Simulation summary

MgHfCl6 (space group P-31c) by r2SCAN+rVV10 -> atomic volume 25 A^3/atom